CaLa$_2$ZrO$_6$ in No. 146, cerium substituting for lanthanum (CeLa) (site 2 of 2), 1 of 6 replaced by r2SCAN+SOC => net μ$_{spin}$ per cell 0.988 μB, maximum spin magnetic moment on a single atom 0.958 μB, largest magnitude of the atomic orbital moment μ$_L$ 0.173 μB